HSE06+D3 predicts that K4NbS2F3 in R3m, no. 160 has a volume of 18 Å³ per atom.
HSE06 hybrid DFT predicts that Cs2Au2Sn in I-42d, no. 122 has a calculated band gap of 0.9 eV.
r2SCAN+U gives SrNiTeO6 in P312, no. 149 a calculated band gap of 1.9 eV.
DD-r2SCANH with spin-orbit coupling gives cubic BaF2 an excess of the least direct gap over the band gap by DD-r2SCANH of 0.10 eV.
r2SCAN meta-GGA gives Ba2YGaO5 in Imma a density of 5.72 g/cm³ and a cohesive energy of 5.81 eV/atom.
r2SCAN+rVV10 predicts that LaCoGeH2 in P-6m2, no. 187 has a density of 6.78 g/cm³, an energy above competing phases of 93 meV/atom, a cohesive energy of 4.11 eV/atom and a states at Fermi level of 0.52 per eV per atom.
GGA-PBE predicts that Cs2AgI in R-3m, no. 166 has a calculated least direct gap of 2.02 eV.
r2SCANh predicts that Mn2RuBr7 in C2/m has a band gap by r2SCANh of 1.54 eV and an excess of the least direct gap over the band gap by r2SCANh of 0.00 eV.
r2SCANh gives LiNbN2 in Fdd2 a net magnetic moment of 0.0 μB per atom.
HSEsol gives Li2CdGeSe4 in I-42m, no. 121 a formation energy of -0.9 eV per atom.
r2SCAN meta-GGA predicts that CuScTe2 in P3m1, no. 156 has a density of 5.82 g/cm³, an energy above competing phases of 27 meV/atom and a cohesive energy of 4.01 eV/atom.
GGA-PBE predicts that Hf2V3Al in P63/mmc, no. 194 has a volume of 17 Å³ per atom.
r2SCAN+U+rVV10 predicts that TlMnF4 in P-1 has a formation energy of -2.5 eV per atom.
DD-r2SCANH with spin-orbit coupling gives Li4Cu2Se3 in I-4m2, no. 119 an excess of the least direct gap over the band gap by DD-r2SCANH of 0.00 eV.
PET-OMAD, anharmonic (SCPH) (on a structure that the potential relaxed and DFT didn't) gives KCuSe in P63/mmc (temperature: 300) a lowest static frequency in the superlattice at 300 K by SCPH in a learned potential of 30 cm⁻¹, a static frequency of the softest mode that doubles the cell at 300 K by SCPH in a learned potential of 30 cm⁻¹, an anharmonicity σ at 300 K by SCPH in a learned potential of 0.31, a vibrational free energy at 300 K by SCPH in a learned potential of -43.9 meV per atom and a temperature from which it is stable by SCPH in a learned potential of 0.0 K.
r2SCAN meta-GGA predicts that Ca2Ir2PtSi in C2/m, no. 12 has a net magnetic moment of 0.0 μB per atom.